Computed values

- one additional O atom incorporated in an amorphous TaB2 matrix, results from individual cells averaged: r²SCAN on a learned potential's geometries (remark: one hop may have a higher saddle; an unconverged hop may be higher; a learned potential made the glass) mean hop length along the easiest spanning path 0.90 Å
- oxygen interstitial (O_i) in a-In-Ga-Zn-O with In:Ga:Zn = 1:2:1, at a site where it rests at charge 0 as a peroxide ion, with O bonded to In at 2.11 Å, In at 2.21 Å, and O bonded to Zn at 2.03 Å, Zn at 2.21 Å, In at 2.25 Å: HISS (remark: a learned potential made the glass; not checked against measurements, and a related check on crystals missed; a single hole may be bound too weakly; one site in one model) effective two-electron correlation energy (U_eff) -1.67 eV
- O diffusion along the coincidence interface of Ru(0001) with N-terminated TiN(111), 16:13 heterointerface supercell, azimuthal angle 13.9°, misfit strain of 0.3% and 0.3% accommodated in TiN: DFT-r2SCAN (remark: this method missed its lab check; an idealized interface; some host atoms leave their sites in the lowest form) segregation energy referenced to the solute's lowest-energy site in bulk Ru (negative values favor segregation) -2.00 eV
- the aqueous cleavage of the Si-N bond of SiF3-N(CH3)SiH3 (a cluster model of SiCN) by water, 3 further explicit waters, in pure water, associative path: ωB97M-V/C-PCM//B3LYP-D4 (remark: this method missed its lab check; ωB97M-V's Si-N barriers are far below those from measured etch rates) Gibbs energy of activation at 25 °C taken as the largest increase from the reactants or any preceding minimum 60.4 kJ mol⁻¹, lg(k/s⁻¹) per bond from Eyring theory in pure H2O at 25 °C 2.2
- alpha-quartz SiO2 (space group P3221), S on O's site next to Zr on Si's site, net spin 1 μB at charge +3 and 0 μB at charge +2, in a metastable form at charge +3: DFT-r2SCAN (remark: it has rearranged away from the named sites; an unsure charge correction; one charge would lose its carrier to a band; such values missed their lab check) 1D effective phonon energy ħΩ, charge +3, +3/+2 CCD 25 meV, structural relaxation energy of the q = +2 state from the atomic positions of the q = +3 state 1.38 eV, S (q = +2, from the q = +3 geometry) 40, 1D effective phonon energy ħΩ, charge +2, +3/+2 CCD 28 meV, full width at half maximum of the emission band at 0 K for electron capture at charge +3 0.64 eV
- aqueous Ge–O bond-breaking reaction between H2O and Ge(OH)F2-OSiH3 (a molecular model of the oxide of SiGe), +3 explicit H2O, pure H2O, associative: B3LYP-D4/C-PCM (remark: this method missed its lab check) increase in Gibbs energy at 25 °C across the pair of points setting the barrier in ωB97M-V 33.1 kJ mol⁻¹
- a-In–Ga–Zn–O with cation ratio In:Ga:Zn = 1:3:2, O atom (bonded to 3 Ga; 2.70 Å from the defect) at interstitial H (charge -1; as H on metal; nearest metals Ga at 1.8 Å, In at 2.1 Å, Ga at 2.5 Å, Zn at 2.6 Å and Ga at 2.6 Å): HSE06 on r²SCAN geometries (remark: such values missed their lab check; a learned potential made the glass; usually not the lowest form at this charge) ¹⁷O QCC (C_Q) 6.21 MHz
- gas-phase oxidative addition Rh(hfac)(CO) + SiH2Cl2 → RhH(SiHCl2)(hfac)(CO), hfac: hexafluoroacetylacetonate: PW6B95-D3(BJ)//ωB97X-D3(BJ) (remark: the same calculation in ωB97M-V missed its lab check on transition metals' reaction enthalpies) enthalpy change from reactants to products at 298 K -169.0 kJ mol⁻¹
- Nb_Zn-doped MgZnO2 (Pmc21) at 6.25% site fraction, 1.3×10²¹ Nb/cm³, ordered alloy phase, periodic dopants in the neutral charge state, undoped r2SCAN lattice vectors, spin-orbit effects omitted: TASK on r²SCAN geometries (remark: the same calculation in HSE06 missed its lab check) ΔEBM (pristine host, rigid-band model, equal electron density) 1.032 eV, electron optical mass (pristine host, rigid-band model, same carrier concentration) 0.515 mₑ, unscreened plasma energy of the undoped host in the rigid-band approximation at the same electron concentration 1.88 eV
- silicon vacancy close to the Si(001)/HfO2 interface, 3.0 Å into the Si from interface 2, the lower (001) face of Si against HfO2, at a site bonded to 4 Si: DFT-r2SCAN (remark: one site in one model; one charge is only metastable; the same calculation in HSE06 missed its lab check) thermodynamic charge-state transition energy (-1/-2) from the top of the silicon valence band 1.02 eV
- In-P bond breaking by HF(aq) in InP modeled as an In(OH)2(H2O)-PH2 cluster, plus 2 explicit H2O, etchant conc. 1 M, route beginning with attachment of the incoming group to the metal: ωB97M-V/SMD//B3LYP-D4 (remark: this method missed its lab check; the change with temperature is unreliable; the metal has fewer neighbors than in many solids, so may react far more easily than its film; the metal may hold too few waters; ωB97M-V's barriers on metals are below measured ones) activation free energy at 80 °C (largest rise from the reactants or any earlier minimum, on or off the pathway) 96.1 kJ mol⁻¹, base-10 logarithm of the per-bond Eyring rate in s⁻¹ at 80 °C and an etchant concentration of 1 mol L⁻¹ -1.4
- interstitial H in amorphous In-W-O with an In/W atomic ratio of 5/1, EF = E_CBM, μ = ½E(H2): HSE06 (relaxed in HSE06) (remark: a learned potential made the glass; not checked against measurements; single trapped electrons weren't searched, and may be lower in hybrids) inter-sample standard deviation of the defect formation energy at its most stable site, charge +1 0.15 eV, standard deviation of the per-sample minimum formation energy over sites for q = -1 (non-hydride configurations excluded at q = -1) 0.05 eV
- 3C-SiC (space group F-43m), H_i–O_C pair, 3C polytype, charge +1, C2v symmetry, atom: the defect's O, with 2 Si and 1 H as neighbours: DFT-r2SCAN largest principal self-force constant with all other atoms frozen 31.2 eV/Å², middle eigenvalue of the on-site force-constant matrix with all other atoms held fixed 14.0 eV/Å², on-site force constant along the softest direction (all other atoms fixed) 6.20 eV/Å²
- rutile GeO2 (space group P42/mnm), Si_Ge–Ga_Ge pair, ground-state configuration in each charge state: DD-r²SCAN (remark: the supercell may bias an open shell's anisotropy; not checked against measurements) lowest principal value of the force dipole tensor at defect charge q = +1, Fermi level at the top of the valence band (positive when it dilates the crystal) -6.8 eV, middle principal elastic dipole moment at charge +1, Fermi level at VBM (sign convention: positive expands the crystal) 1.3 eV, largest elastic dipole eigenvalue at charge +1, Fermi energy at the valence-band maximum (positive if the lattice expands) 10.8 eV
- Ni(111) (one adatom), reaction Ni* + 2 HCOOH(g) → Ni(HCOO)2(g) + H2(g) at the added Ni atom (originally bonded to 3 Ni), lateral cell area of 1.30 nm²: r²SCAN+rVV10 (remark: not checked against measurements; another spin state is close in energy) overall reaction energy per atom removed 0.12 eV
- β-Si3N4, Al_Si–Al_Si pair, ground-state configuration in each charge state: DFT-r2SCAN (remark: not checked against measurements) relaxation volume of the defect with charge -1, electron chemical potential at the VBM 9.5 Å^3, V_rel (q = -1, EF = CBM) 7.2 Å^3